DFT results

r2SCAN (VASP) predicts that N substituting for Sb at an intrinsic stacking fault (ISF) on (111) in indium monoantimonide (InSb) [F-43m] (charge state 0) has a relaxation volume far from the fault of -54.3 Å³.
DFT-r2SCAN gives Co on the Al site (Co_Al) in B2 nickel monoaluminide [Pm-3m] (remark: not checked against measurements) a relaxation volume of -1.2 Å³, a local magnetic moment on the solute atom of 1.9 μB, a defect-induced change in total magnetic moment of 2.5 μB, a dE_f/dε for biaxial strain in the (001) plane, tension positive of 9 meV/% and a formation energy change per unit tensile strain under [100] uniaxial stress of 3 meV/%.
DFT-r2SCAN gives a Mn interstitial (Mn_i) in zinc-blende SiGe [F-43m] (chemically ordered alloy, most stable configuration at every charge state) (remark: not checked against measurements) a trace of the relaxation volume tensor for q = +1, EF at the VBM of 8.6 Å³, a relaxation volume of the defect with charge +1, electron chemical potential at the CBM of 5.8 Å³, a linear strain dependence of the formation energy under in-plane biaxial tension on (001), defect charge +1, Fermi level pinned at the valence band edge of -59 meV/%, a strain sensitivity of the defect formation energy under [110] uniaxial tensile stress, signed minimum over orientations (q = +1, Fermi level at VBM) of -32 meV/% and a max ∂E_form/∂ε for [110] uniaxial stress, tension positive, maximum taken over orientations, charge state q = +1, εF = VBM of -24 meV/%.
DFT-r2SCAN gives interstitial Hf in monoclinic HfO2 [P21/c] (in its lowest form at each charge) (remark: a doubtful state; not checked against measurements) a trace of the relaxation volume tensor for q = +4, EF at the VBM of 19.8 Å³, a relaxation volume of the defect with charge +4, electron chemical potential at the CBM of 23.2 Å³, a linear strain dependence of the formation energy under in-plane biaxial tension on (001), defect charge +4, Fermi level pinned at the valence band edge of -224 meV/% and a dE^f/dε under [100] uniaxial tension, charge state +4, EF = EV of -16 meV/%.